Crystal  Space group  Case  Method  ΔH_f [eV/atom]
RhIr3O8 (rhodium iridium oxide)  Cmmm, #65  -  LDA  -1.2
TiMo2SiC4  P3m1, #156  P3m1 configuration, 10% heteroatomic pairs  SevenNet-l3i5 (machine-learned potential)  0.2